Within HSE12s, tetragonal LaPtGe₃ (I4mm) ([001] axis strained by +3%, remaining dimensions unchanged) is found to have a calculated band gap of 0.00 eV. Within TASK, Ba2ZnH6 (P-3m1) (+2.4% biaxial strain in the (0001) plane, other dimensions held) is found to have a calculated band gap of 2.73 eV. Within HSE, monoclinic BaAuSi₂P₃ (P2₁/m) is found to have a calculated band gap of 1.44 eV. cubic CrPt₃ (Pm-3m) (cell parameters taken from CrAu₃) was studied in r²SCAN, where its calculated band gap equals 0.00 eV.